DFT results

| compound | space group | system | method | remark | result |
|---|---|---|---|---|---|
| WNbSi2C4 | P3m1 | N replacing C (next to 1 Si and 3 W), on 1 of 16 sublattice sites | TM | - | density of states within about 0.4 eV of the Fermi level 0.337 states/eV per atom |
| Cu7CaO12 | Im-3 | neutral H in an interstitial position, 40 atoms per supercell | HSE06 | - | density of states within about 0.4 eV of the Fermi level 0.223 states/eV per atom |
| Pd2Nb5 | I4/mmm | - | r2SCAN | - | density of states within about 0.4 eV of the Fermi level 0.870 states/eV per atom |
| Pt3CaB | Pm | neutral B-on-Pt antisite defect (12-fold site), 30 atoms per supercell | HSE06 | - | density of states within about 0.4 eV of the Fermi level 0.235 states/eV per atom |
| Zn2Co5V | I4/mmm | - | PBEsol | - | density of states within about 0.4 eV of the Fermi level 1.151 states/eV per atom |
| TaZrSr2O6 | P-1 | neutral O vacancy defect (site 3 of 3), 30 atoms per supercell | PBEsol | - | density of states within about 0.4 eV of the Fermi level 0.281 states/eV per atom |
| WZrGe | Pnma | - | MS1 | - | density of states within about 0.4 eV of the Fermi level 0.405 states/eV per atom |
| TaMo2VS8 | Imm2 | - | mTASK | - | density of states within about 0.4 eV of the Fermi level 0.081 states/eV per atom; spin polarisation near the Fermi level -27.83 %; largest spin moment on one atom 1.697 μB |
| NiRhTi2Sb2 | R3m | neutral Ti vacancy defect (10-fold site), 24 atoms per supercell | PBEsol | - | density of states within about 0.4 eV of the Fermi level 0.120 states/eV per atom |
| L12 Pt3Ti | Pm-3m | Hf replacing Pt, on 1 of 24 sublattice sites | GAM | doubtful | density of states within about 0.4 eV of the Fermi level 0.724 states/eV per atom |
| Au5Ni13Li2 | I-4 | dopants far apart | LDA | - | density of states within about 0.4 eV of the Fermi level 1.395 states/eV per atom; spin polarisation near the Fermi level -44.84 %; net spin moment of the cell 5.688 μB; largest spin moment on one atom 0.445 μB |
| Ga3AgAu4La2 | C222 | - | r2SCAN+SOC | - | density of states within about 0.4 eV of the Fermi level 0.534 states/eV per atom |
| Rh6ScP4 | P-6 | Ag replacing Rh (11-fold site), on 1 of 18 sublattice sites | r2SCAN | - | density of states within about 0.4 eV of the Fermi level 0.414 states/eV per atom |
| HfMoSn3Se10 | Cm | - | rev-vdW-DF2 | - | density of states within about 0.4 eV of the Fermi level 0.392 states/eV per atom |
| CuCaO2 | P4/mmm | neutral interstitial O, 32 atoms per supercell | LDA | - | density of states within about 0.4 eV of the Fermi level 0.302 states/eV per atom |
| GaCu3Y2Ge4 | C222 | - | optPBE-vdW | - | density of states within about 0.4 eV of the Fermi level 0.232 states/eV per atom |
| Zn4PdHf | P6/mmm | Cd replacing Zn, on 1 of 24 sublattice sites | HSE06 | - | density of states within about 0.4 eV of the Fermi level 0.260 states/eV per atom |
| WTa6Ti | Pm-3 | Mo replacing W, on 1 of 4 sublattice sites | N12 | - | density of states within about 0.4 eV of the Fermi level 1.049 states/eV per atom |
| Y3MgSr3S8 | R-3m | neutral Sr vacancy defect, 30 atoms per supercell | PBEsol | - | density of states within about 0.4 eV of the Fermi level 0.002 states/eV per atom |
| Co6Fe2Mn3Ge | Imm2 | - | r2SCAN | - | density of states within about 0.4 eV of the Fermi level 0.541 states/eV per atom; spin polarisation near the Fermi level 25.96 %; largest spin moment on one atom 3.275 μB; energy of mixing from Mn5Co6Ge and Fe5Co6Ge in the Immm structure -17.02 meV/atom |
| Pt2GeSi | Pmc21 | - | rev-vdW-DF2 | - | density of states within about 0.4 eV of the Fermi level 0.266 states/eV per atom |
| Al3BN2P2 | P3m1 | neutral O in an interstitial position, 32 atoms per supercell | LDA | - | density of states within about 0.4 eV of the Fermi level 0.079 states/eV per atom |
| Mo4WNb3 | P4/mmm | - | LDA | - | density of states within about 0.4 eV of the Fermi level 0.572 states/eV per atom |
| IrPt4Ni7 | P-3m1 | Pd substituting for Ni (site 1 of 4), 14.3% Pd | HSE06 | - | density of states within about 0.4 eV of the Fermi level 0.384 states/eV per atom; spin polarisation near the Fermi level -13.66 %; net spin moment of the cell 7.702 μB; largest spin moment on one atom 1.225 μB |
| 2H-TaS2 | P63/mmc | Bi substituting for Ta, 5.56% Bi | HSE06+D3(BJ) | doubtful: the cells may differ in a second way, such as a distortion that only some of them made, so their differences needn't come from the stated change | density of states within about 0.4 eV of the Fermi level 0.345 states/eV per atom |
| Al5In3N6P2 | P3m1 | neutral Al-on-In antisite defect (site 2 of 3), 64 atoms per supercell | r2SCAN+D3(BJ) | - | density of states within about 0.4 eV of the Fermi level 0.052 states/eV per atom |
| TiHfS2Se2 | C2/m | N replacing S, on 1 of 12 sublattice sites | rVV10 | - | density of states within about 0.4 eV of the Fermi level 0.194 states/eV per atom |
| Zr3Y5N8 | R-3m | neutral Zr vacancy defect, 32 atoms per supercell | r2SCAN | - | density of states within about 0.4 eV of the Fermi level 0.121 states/eV per atom |
| ZnMg5 | Pmmm | - | OFR2 | - | density of states within about 0.4 eV of the Fermi level 0.389 states/eV per atom |
| Pd3NaGe2 | Imma | - | HSE03 | - | density of states within about 0.4 eV of the Fermi level 0.195 states/eV per atom |
| Ti5Rh | P4/mmm | - | MS-PBEl | - | density of states within about 0.4 eV of the Fermi level 1.215 states/eV per atom |
| BaSr2FeSn2O9 | P-3m1 | - | PBEsol | - | density of states within about 0.4 eV of the Fermi level 0.239 states/eV per atom; spin polarisation near the Fermi level -26.13 %; largest spin moment on one atom 3.164 μB |